Rb2TlInF6 (space group R-3) was studied in r2SCAN, where its number of 5s electrons per indium atom in filled states equals 0.4, its DOS-weighted average of E − E_VBM over occupied In 5s states equals -5.25 eV, its number of 5p electrons per indium atom in filled states equals 0.6, its DOS-weighted average of E − E_VBM over occupied In 5p states equals -3.53 eV, its number of 2p electrons per fluorine atom in filled states equals 5.7 and its DOS-weighted average of E − E_VBM over occupied F 2p states equals -2.53 eV.

Within r2SCAN, monoclinic Ag2FeLa6 (space group No. 14) is found to have a number of 5d electrons per lanthanum atom in filled states of 2.3, a barycentre of the filled part of the La 5d band referenced to the Fermi energy of -1.30 eV, a number of 4f electrons per lanthanum atom in filled states of 0.1, a barycentre of the filled part of the La 4f band referenced to the Fermi energy of -1.15 eV, a number of 3d electrons per iron atom in filled states of 7.0 and a barycentre of the filled part of the Fe 3d band referenced to the Fermi energy of -1.67 eV.

Within r2SCAN, Ta5V5Ga6 (space group Pm) is found to have a number of 4p electrons per gallium atom in filled states of 2.5 and a barycentre of the filled part of the Ga 4p band referenced to the Fermi energy of -2.98 eV.

Within r2SCAN, orthorhombic Pt3NiCo2 (space group No. 65) is found to have a number of 3d electrons per cobalt atom in filled states of 7.6, a barycentre of the filled part of the Co 3d band referenced to the Fermi energy of -2.72 eV, a number of 3d electrons per nickel atom in filled states of 8.7, a barycentre of the filled part of the Ni 3d band referenced to the Fermi energy of -2.07 eV, a number of 5d electrons per platinum atom in filled states of 9.0 and a barycentre of the filled part of the Pt 5d band referenced to the Fermi energy of -3.79 eV.

La8Zn2Sn (space group C2/m) was studied in r2SCAN, where its number of 5d electrons per lanthanum atom in filled states equals 2.4, its barycentre of the filled part of the La 5d band referenced to the Fermi energy equals -1.15 eV, its number of 4f electrons per lanthanum atom in filled states equals 0.1, its barycentre of the filled part of the La 4f band referenced to the Fermi energy equals -0.79 eV, its number of 3d electrons per zinc atom in filled states equals 9.9 and its barycentre of the filled part of the Zn 3d band referenced to the Fermi energy equals -7.18 eV.

Within r2SCAN, monoclinic Cu3Ba2NaS5 (space group No. 12) is found to have a number of 5p electrons per barium atom in filled states of 6.0, a DOS-weighted average of E − E_VBM over occupied Ba 5p states of -13.31 eV, a number of 3d electrons per copper atom in filled states of 9.8, a DOS-weighted average of E − E_VBM over occupied Cu 3d states of -2.03 eV, a number of 3p electrons per sulfur atom in filled states of 5.1 and a DOS-weighted average of E − E_VBM over occupied S 3p states of -3.75 eV.

tetragonal Al4ZnAg3La2 (space group No. 115) was studied in r2SCAN, where its number of 3d electrons per zinc atom in filled states equals 9.9, its barycentre of the filled part of the Zn 3d band referenced to the Fermi energy equals -7.35 eV, its number of 3p electrons per aluminum atom in filled states equals 2.5 and its barycentre of the filled part of the Al 3p band referenced to the Fermi energy equals -2.36 eV.

Within r2SCAN+rVV10, monoclinic Sb2Te2O7 (space group No. 12) is found to have a number of 5p electrons per tellurium atom in filled states of 1.9, a DOS-weighted average of E − E_VBM over occupied Te 5p states of -4.98 eV, a number of 2p electrons per oxygen atom in filled states of 5.0 and a DOS-weighted average of E − E_VBM over occupied O 2p states of -3.44 eV.

orthorhombic CrBeCsSe3 (space group No. 63) was studied in r2SCAN+rVV10, where its number of 5p electrons per cesium atom in filled states equals 6.0, its DOS-weighted average of E − E_VBM over occupied Cs 5p states equals -8.52 eV, its number of 3d electrons per chromium atom in filled states equals 4.7, its DOS-weighted average of E − E_VBM over occupied Cr 3d states equals -2.02 eV, its number of 4p electrons per selenium atom in filled states equals 4.7 and its DOS-weighted average of E − E_VBM over occupied Se 4p states equals -2.45 eV.

Within r2SCAN+rVV10, Pd3IrTe8 (space group C2/m) is found to have a number of 4d electrons per palladium atom in filled states of 9.1, a barycentre of the filled part of the Pd 4d band referenced to the Fermi energy of -3.82 eV, a number of 5d electrons per iridium atom in filled states of 8.1, a barycentre of the filled part of the Ir 5d band referenced to the Fermi energy of -3.02 eV, a number of 5s electrons per tellurium atom in filled states of 1.9 and a barycentre of the filled part of the Te 5s band referenced to the Fermi energy of -11.70 eV.

NH4ZrF5·H2O (space group P21/c) was studied in r2SCAN+rVV10, where its number of 2p electrons per oxygen atom in filled states equals 5.0, its DOS-weighted average of E − E_VBM over occupied O 2p states equals -2.46 eV, its number of 2p electrons per fluorine atom in filled states equals 5.6 and its DOS-weighted average of E − E_VBM over occupied F 2p states equals -1.81 eV.

hexagonal Al3PtNi2Zr3 (space group No. 189) was studied in r2SCAN, where its number of 3p electrons per aluminum atom in filled states equals 2.4 and its barycentre of the filled part of the Al 3p band referenced to the Fermi energy equals -2.95 eV.